Calculated properties

CHGNet 0.3.0 (machine-learned potential) gives monoclinic ordered Cd0.5Zn0.5WO4 (P2) (uniaxial [001] strain of +1.6%, laterally clamped) a strain energy of 1.954 meV per atom and a uniaxial stress σ (positive in tension) of 3.116 GPa.
PBE predicts that tetragonal ordered Hf0.25Zr0.75N (P4/mmm) ((001)-plane biaxial strain: +1.2%) (remark: doubtful) has a strain energy of 5.590 meV per atom.
MACE-MPA-0 (machine-learned potential) predicts that trigonal LaYSc2O6 (P-3m1) ((10-10)-plane biaxial strain: +1%) has a strain energy of 1.826 meV per atom and an average of the two in-plane principal stresses (tension taken as positive) of 1.990 GPa.
PBEsol gives orthorhombic InGaAlN3 (Cmc21) (under biaxial strain of +1.5% in the (010) plane, other dimensions fixed) a strain energy of 6.464 meV per atom and an average of the two in-plane principal stresses (tension taken as positive) of 5.646 GPa.
EAM (force field) gives orthorhombic Co3Ag (Pmmm) (under biaxial strain of +3% in the (001) plane, other dimensions fixed) a strain energy of 22.95 meV per atom and an average of the two in-plane principal stresses (tension taken as positive) of 9.052 GPa.
PET-OMat-S+D3(BJ) (machine-learned potential) gives monoclinic ordered Ga0.8Al0.2P0.2As0.8 (Cm) ((001)-plane biaxial strain: +0.75%) a strain energy of 1.075 meV per atom and an average of the two in-plane principal stresses (tension taken as positive) of 0.981 GPa.
SevenNet-l3i5 (machine-learned potential) predicts that rhombohedral Sb2MnFeO6 (R3) (under uniaxial strain of +1% in the [0001] direction) has a strain energy of 0.311 meV per atom and a uniaxial stress σ (positive in tension) of 0.745 GPa.
Tersoff (force field) gives wurtzite Si0.5Ge0.5 ((11-20)-plane biaxial strain: +2.4%) a strain energy of 13.60 meV per atom and an average of the two in-plane principal stresses (tension taken as positive) of 4.109 GPa.
PBEsol predicts that cubic AsTe (Fm-3m) (under biaxial strain of +1% in the (111) plane, other dimensions fixed) has a strain energy of 2.026 meV per atom and an average of the two in-plane principal stresses (tension taken as positive) of 1.442 GPa.
PET-OMAD-S (machine-learned potential) predicts that rhombohedral TaCo3 (R-3m) ((0001)-plane biaxial strain: -1.2%) has a strain energy of 5.406 meV per atom and an average of the two in-plane principal stresses (tension taken as positive) of -6.517 GPa.
GFN1-xTB (tight binding) predicts that tetragonal ordered Sn0.25Si0.25Ge0.5 (I-42d) (uniaxial [001] strain of +2%, laterally clamped) has a strain energy of 3.258 meV per atom and a uniaxial stress σ (positive in tension) of 2.049 GPa.
PET-OMat-S (machine-learned potential) predicts that Pb2ZrTiO6 (P4mm) (+2.4% biaxial strain in the (001) plane) has a strain energy of 5.093 meV per atom and an average of the two in-plane principal stresses (tension taken as positive) of 2.815 GPa.
PET-MAD-S 1.6 (machine-learned potential) gives monoclinic ordered Sn0.5Ge0.5S0.25Te0.75 (Cm) ((010)-plane biaxial strain: -2%) a strain energy of 4.580 meV per atom and an average of the two in-plane principal stresses (tension taken as positive) of -1.340 GPa.
PBEsol predicts that orthorhombic SrPbHf2O6 (Amm2) (under uniaxial strain of -2.4% in the [010] direction) has a strain energy of 6.398 meV per atom and a uniaxial stress σ (positive in tension) of -6.018 GPa.
PET-MAD-S 1.6 (machine-learned potential) gives Ir2ZnSi2 (P-3m1) (+1.5% biaxial strain in the (0001) plane) a strain energy of 4.514 meV per atom and an average of the two in-plane principal stresses (tension taken as positive) of 3.221 GPa.
EAM (force field) predicts that orthorhombic Fe3Co4PtPd4 (Pmm2) (under biaxial strain of -2.25% in the (010) plane, other dimensions fixed) has a strain energy of 16.32 meV per atom and an average of the two in-plane principal stresses (tension taken as positive) of -9.439 GPa.